According to r2SCAN meta-GGA, 3R-niobium disulfide [R3m, rhombohedral] (-0.5% biaxial strain parallel to (0001)) has an electronic density of states near the Fermi level (within about 0.2 eV) of 0.900 states/eV per atom and an avg. Fermi velocity v_F of 2.242 10⁵ m/s.
According to DFT (PBEsol), NaSbTi₂O₆ [C2/m, monoclinic] has a conduction-band effective mass of 1.32 m0.